Computed values

* rutile vanadium dioxide, Br replacing O, 1 in 16: DFT (LDA) (remark: doubtful: it includes the strain energy of another functional's geometry) substitution energy 5.3 eV
* zirconium germanate [C2/c], Bi replacing Ge, 1 in 4: DFT (r2SCAN) substitution energy 3.9 eV
* zinc-blende CdS [F-43m], As substituting for S, 1 in 16: PET-OMAD-S+D3(BJ) (machine-learned potential) substitution energy 2.5 eV
* CsYZnTe3 [Cmcm], Bi substituting for Y, 1 in 6: DFT (LDA) (remark: doubtful: it includes the strain energy of another functional's geometry) substitution energy 3.3 eV
* SnSiC2 [R3m], Bi substituting for Sn, 1 in 7: DFT-PBEsol substitution energy 1.9 eV
* ordered Sn<sub>0.25</sub>Ge<sub>0.25</sub>Si<sub>0.5</sub>O<sub>2</sub> [P2/m], Sb replacing Sn, 1 in 4: DFT (LDA) (remark: doubtful: it includes the strain energy of another functional's geometry) substitution energy 2.7 eV
* Y<sub>2</sub>PtSi<sub>3</sub> [P6/mmm], Ti replacing Y (next to 12 Si), 1 in 8: SCAN (remark: doubtful: it includes the strain energy of another functional's geometry) substitution energy 2.3 eV
* calcium metagermanate perovskite [Pnma], Te replacing Ca, 1 in 8: DFT-PBEsol substitution energy 8.0 eV
* Hf4NbC4 [I4/m], Mo substituting for Nb, 1 in 4: optPBE-vdW (remark: doubtful: it includes the strain energy of another functional's geometry) substitution energy 0.8 eV
* V<sub>5</sub>Se<sub>4</sub> [I4/m], La replacing vanadium (12-fold site), 1 in 15: r²SCAN+SOC (remark: doubtful: it includes the strain energy of another functional's geometry) substitution energy 3.7 eV
* CuHfP<sub>2</sub> [P4/nmm], Zn replacing Cu, 1 in 8: hybrid DFT (HSE06) substitution energy 0.9 eV
* MgCu<sub>2</sub>SnSe<sub>4</sub> [P-42m], S replacing Se, 1 in 16: PET-OMat-S (machine-learned potential) substitution energy -0.2 eV